1. MgPtSn (space group F-43m), neutral point defect Pt(Sn), 24-atom host supercell, chemical potentials taken from the elemental phases: MS2 (remark: doubtful: it includes the strain energy of another functional's geometry) defect formation enthalpy ΔHf 1.66 eV
2. CoPtNi3(11-20) surface (space group R3m), 6.4 Å thick film: PET-OMat-S (machine-learned potential) surface energy γ 2.26 J/m2